Computed values

[PBEsol] Ac3O4 [P-3m1]: compression modulus = 80 GPa
[r2SCAN] Sc2YCsTe4 [No. 166]: ρ = 5.33 g/cm³, formation energy with respect to competing phases = 43 meV/atom, crystal binding energy relative to isolated atoms = 4.20 eV/atom, density of states at the Fermi energy = 0.36 per eV per atom
[PBEsol] Pd2RhTe2Se [Pnma]: compression modulus = 127 GPa
[r2SCAN] AlYGeO5 [No. 55]: shear modulus G = 107 GPa, elastic modulus = 273 GPa
[HSE06] Ga5Be2P5Se2 [No. 44], carriers: holes: HSE06 hole effective mass along the lightest direction = 0.15 m_e, HSE06 hole effective mass along the heaviest direction = 36.78 m_e, assured valence-band density of states effective mass at the HSE06 level = 0.77 m_e, hole Fermi surface complexity factor (HSE06) = 3.2, assured hole Fermi surface complexity factor (HSE06) = 3.2, minimum vertical separation between the two highest valence bands near the VBM (HSE06) = 0.10 eV
[r2SCAN] Na5AuO3 [Ibam]: ρ = 4.54 g/cm³, formation energy with respect to competing phases = 4 meV/atom, crystal binding energy relative to isolated atoms = 3.17 eV/atom
[r2SCAN] Al3CuPN5 [No. 121]: high-frequency dielectric constant ε∞ (r2SCAN) = 4.93
[r²SCAN+rVV10] ZnMg3Se4 [No. 31]: shear modulus G = 19 GPa, elastic modulus = 50 GPa